Simulation summary

Compound & System & Method & Result \\
\hline
3C-SiC & -1.5% uniaxial strain along [001] & PET-OMAD-S (machine-learned potential) & E(ε) − E(0) 2.109 meV per atom; uniaxial stress (tension positive) -4.321 GPa \\
hexagonal NiMg$_2$ & +0.75% biaxial strain in the (10-10) plane & EAM (force field) & E(ε) − E(0) 0.509 meV per atom; average in-plane stress (tensile positive) 0.552 GPa \\